r2SCAN meta-GGA run on Fe5Sb2 [Ibam] finished: formation energy = 0.1 eV per atom
r2SCAN + SOC run on NaLiCeS3 [P2_1/m] finished: valence spin splitting = 0.00 meV, valence spin splitting coefficient α = 0.00 eV Å, conduction spin splitting = 0.00 meV, conduction spin splitting coefficient α = 0.00 eV Å
r2SCAN meta-GGA run on Gd3BiRu4O14 [R-3m] finished: electrons per atom (filled shells, Gd 5d) = 1.1, band centre from the valence band top (filled shells, Gd 5d) = -4.81 eV, electrons per atom (filled shells, Gd 4f) = 7.1, band centre from the valence band top (filled shells, Gd 4f) = -4.14 eV, electrons per atom (filled shells, Bi 6s) = 1.8, band centre from the valence band top (filled shells, Bi 6s) = -9.23 eV
r2SCAN meta-GGA run on LaNiIn [Pnma] finished: states at the Fermi level = 0.39 per eV per atom
r2SCAN meta-GGA run on Pd2CuGe4 [R-3m] finished: interband ε2 (3 eV) = 10, interband ε2 (5 eV) = 6.6
r2SCAN meta-GGA run on CePd2Al [Pnma] finished: nearest neighbours (Pd–Al) = 2.56 Å, nearest neighbours (Ce–Pd) = 3.04 Å
r2SCAN+rVV10 run on Rb5Cr2S6 [C2/c] finished: site moments (Cr) = 2.23 μB
r2SCAN meta-GGA run on Na3PaHf2S6 [C2/m] finished: electrons per atom (filled shells, Pa 6d) = 2.7, electrons per atom (filled shells, Pa 5f) = 1.8, band centre from the Fermi level (filled shells, Pa 5f) = -1.48 eV, electrons per atom (filled shells, Hf 5d) = 2.9, electrons per atom (filled shells, S 3p) = 4.7, band centre from the Fermi level (filled shells, S 3p) = -4.61 eV
r2SCAN+rVV10 run on C12H20N6O8S2Zn [C2/m] finished: electrons per atom (filled shells, N 2p) = 2.8, band centre from the valence band top (filled shells, N 2p) = -5.41 eV, electrons per atom (filled shells, H 1s) = 0.5, band centre from the valence band top (filled shells, H 1s) = -6.54 eV, electrons per atom (filled shells, S 3p) = 4.3, band centre from the valence band top (filled shells, S 3p) = -1.57 eV
r2SCAN meta-GGA run on Ca2AlSi [Amm2] (remark: metallic, and in good metals electrons carry most of the heat) finished: electronic thermal conductivity by Wiedemann Franz at 300 K = 21 W/(m K), bulk over shear modulus = 1.30, longitudinal sound speed = 6.64 km/s, transverse sound speed = 4.09 km/s, mean sound speed = 4.51 km/s, Debye temperature = 453 K, minimum lattice thermal conductivity = 0.94 W/(m K)
r2SCAN+U run on MnAuO3 [P2_1/m] finished: sizes of spin moments (with spin-orbit coupling, Mn) = 3.29 μB
HSE06 hybrid DFT run on Ba2UNpO6 [P-1] finished: calculated band gap = 2.0 eV